Computed values

At the GGA-PBEsol level, InAg₃ intermetallic (Fm-3m, no. 225) (in the unit cell of InSn₃) (remark: doubtful) shows a mean Fermi velocity of 10.09 10⁵ m/s.
At the r2SCAN meta-GGA level, the hafnium nitride HfN (P6₃/mmc, no. 194) (initial symmetry P63/mmc) (remark: doubtful) shows a mean Fermi velocity of 5.032 10⁵ m/s.